Calculations on a surface Mo atom (bonded to 2 O, H and 10 Mo; 1.1 Å below the adsorbate-free surface's top heavy atom; one of 2 alike) beside reacted AsH3 (split into AsH (on Mo) and 2 × H (on Mo)) on Mo(110) surface with a 1/2 ML (2×1) oxygen overlayer in threefold sites (surface coverage 0.89 nm⁻²) with r2SCAN on r2SCAN+rVV10 geometries (remark: other products may be lower) yield a ground-state Bader charge of Mo of 0.73 e and a Bader charge of Mo with the core hole (hole charge included) of 0.26 e.